Formula	Symmetry	System	Functional	Result
La3Fe2Cu2Si4	Immm, orthorhombic	neutral Fe vacancy, pure-element reservoirs, 33-atom supercell	r2SCAN meta-GGA	E_f 0.79 eV
HfZr3Ti4N4	Pm, monoclinic	neutral Zr interstitial, pure-element reservoirs, 24-atom supercell	PET-OMat-S (machine-learned potential)	E_f 4.67 eV
Nb4Co3Ni3Al2	Pm, monoclinic	-	MACE-MPA-0 (machine-learned potential)	ΔHf -0.35 eV/atom
La9Ru4In5	I4/mmm, tetragonal	-	DFT (PBEsol)	density of states within about 0.4 eV of the Fermi energy 0.793 states/eV per atom